Calculations on trigonal PbGe3 (#156) (on the lattice of SnGe3) with LDA yield an avg. NN distance rNN of 2.489 angstrom and a ⟨d⟩ from the Pb site to its 4 NNs of 2.608 angstrom. With PBEsol, we obtain for Sc2InAlN4 (P2/m) (+5.4% shear strain between [100] and [010]) an avg. NN distance rNN of 2.155 angstrom, a distance from aluminum to the closest atom in its first coordination shell of 2.114 angstrom and a largest Al–ligand distance in the first coordination shell of 2.237 angstrom. With r2SCAN, we obtain for cubic Rb2KAsF6 (#225) (+2.25% shear strain between [001] and [110]) an avg. NN distance rNN of 2.314 angstrom, a distance from fluorine to the closest atom in its first coordination shell of 2.047 angstrom and a largest F–ligand distance in the first coordination shell of 2.047 angstrom. Calculations on cubic NiCu2 (#225) (on the lattice of NiPt2) with LDA yield an avg. NN distance rNN of 2.436 angstrom and a ⟨d⟩ from the Cu site to its 4 NNs of 2.436 angstrom. Calculations on trigonal W2MoReSe8 (#156) (-2.25% biaxial strain in the (10-10) plane, other dimensions held) with PBE+D3(BJ) yield an avg. NN distance rNN of 2.515 angstrom, a distance from rhenium to the closest atom in its first coordination shell of 2.514 angstrom and a largest Re–ligand distance in the first coordination shell of 2.529 angstrom. Calculations on wurtzite aluminum nitride (#186) (+2% uniaxial strain along [0001], other dimensions held) with PBEsol yield an avg. NN distance rNN of 1.902 angstrom, a distance from nitrogen to the closest atom in its first coordination shell of 1.902 angstrom and a largest N–ligand distance in the first coordination shell of 1.925 angstrom. Calculations on monoclinic PtNi7Si8 (#8) (+3% uniaxial strain along [010], other dimensions held) with PBE yield an avg. NN distance rNN of 2.321 angstrom, a distance from platinum to the closest atom in its first coordination shell of 2.394 angstrom and a largest Pt–ligand distance in the first coordination shell of 2.798 angstrom. Calculations on triclinic Zr3Se2S4 (#2) (on the lattice of Sn3Se2S4) with r2SCAN+D3(BJ) yield an avg. NN distance rNN of 2.590 angstrom and a ⟨d⟩ from the Zr site to its 6 NNs of 2.607 angstrom. With PBEsol, we obtain for orthorhombic PtCoB2 (#31) (on the lattice of FeCoB2) an avg. NN distance rNN of 1.910 angstrom and a ⟨d⟩ from the Pt site to its 7 NNs of 2.222 angstrom. Calculations on monoclinic ScHfCu2 (#6) with PBEsol (remark: doubtful) yield an avg. NN distance rNN of 2.621 angstrom, a lattice parameter along the a axis of 3.222 angstrom, a unit-cell edge length b of 4.280 angstrom, a unit cell dimension c of 4.845 angstrom, a conventional unit cell angle β of 97.77 deg and a ⟨d⟩ from the Hf site to its 7 NNs of 2.723 angstrom. Calculations on monoclinic Mo4S5SeTe2 (#8) (+1.5% biaxial strain in the (100) plane, other dimensions held) with rev-vdW-DF2 yield an avg. NN distance rNN of 2.482 angstrom, a distance from molybdenum to the closest atom in its first coordination shell of 2.397 angstrom and a largest Mo–ligand distance in the first coordination shell of 2.731 angstrom. With rev-vdW-DF2, we obtain for Sn2STe3 (P3m1) (on the lattice of Mo2STe3) an avg. NN distance rNN of 2.907 angstrom and a ⟨d⟩ from the Sn site to its 6 NNs of 2.956 angstrom. With r2SCAN, we obtain for tetragonal silver perrhenate (#88) (+3.6% biaxial strain in the (100) plane, other dimensions held) an avg. NN distance rNN of 1.887 angstrom, a distance from silver to the closest atom in its first coordination shell of 2.566 angstrom and a largest Ag–ligand distance in the first coordination shell of 2.717 angstrom. Calculations on a 2D slab of yttrium(III) iodide (on the lattice of SbI3) with PBE yield an avg. NN distance rNN of 3.041 angstrom, a vertical height h between the lowest and highest atoms of 3.543 angstrom and a ⟨d⟩ from the Y site to its 6 NNs of 3.041 angstrom. With r2SCAN, we obtain for orthorhombic AlMo (#65) (on the lattice of WMo) an avg. NN distance rNN of 2.691 angstrom and a ⟨d⟩ from the Al site to its 8 NNs of 2.751 angstrom. Calculations on LaTaO4 (Cmc21) (+3% shear strain between [100] and [010]) with r2SCAN yield an avg. NN distance rNN of 2.021 angstrom, a distance from lanthanum to the closest atom in its first coordination shell of 2.382 angstrom and a largest La–ligand distance in the first coordination shell of 3.006 angstrom. With PBEsol, we obtain for LuSi2NbO8 (I-4m2) (+3% biaxial strain in the (001) plane, other dimensions held) an avg. NN distance rNN of 1.742 angstrom, a distance from lutetium to the closest atom in its first coordination shell of 2.238 angstrom and a largest Lu–ligand distance in the first coordination shell of 2.325 angstrom. Calculations on cubic LaTl3 (#221) (on the lattice of LaIn3) with PBEsol yield an avg. NN distance rNN of 3.327 angstrom and a ⟨d⟩ from the Tl site to its 12 NNs of 3.327 angstrom. With PBEsol, we obtain for a 2D slab of TiSeTe an avg. NN distance rNN of 2.596 angstrom, a vertical height h between the lowest and highest atoms of 3.280 angstrom, a lattice parameter along the a axis of 3.572 angstrom and a ⟨d⟩ from the Ti site to its 6 NNs of 2.640 angstrom. Calculations on tetragonal pentamolybdenum trisilicide (+4.5% biaxial strain in the (110) plane, other dimensions held) with PBEsol yield an avg. NN distance rNN of 2.572 angstrom, a distance from molybdenum to the closest atom in its first coordination shell of 2.543 angstrom and a largest Mo–ligand distance in the first coordination shell of 3.360 angstrom. With r2SCAN, we obtain for orthorhombic Ba3In2O3Se3 (#44) (on the lattice of Ba3In2O3S3) an avg. NN distance rNN of 2.418 angstrom and a mean radius of the first coordination shell around the selenium site of 2.615 angstrom. With PBEsol, we obtain for trigonal Na6S5O (#143) (+2% uniaxial strain along [1-100], other dimensions held) an avg. NN distance rNN of 2.273 angstrom, a distance from oxygen to the closest atom in its first coordination shell of 1.718 angstrom and a largest O–ligand distance in the first coordination shell of 1.718 angstrom. With PBEsol, we obtain for Al3InN4 (P63mc) (+3% biaxial strain in the (0001) plane, other dimensions held) an avg. NN distance rNN of 1.962 angstrom, a distance from indium to the closest atom in its first coordination shell of 2.159 angstrom and a largest In–ligand distance in the first coordination shell of 2.210 angstrom. With r2SCAN, we obtain for orthorhombic PbBiFeTiO6 (#44) (+3% biaxial strain in the (001) plane, other dimensions held) an avg. NN distance rNN of 1.996 angstrom, a distance from bismuth to the closest atom in its first coordination shell of 2.278 angstrom and a largest Bi–ligand distance in the first coordination shell of 2.278 angstrom.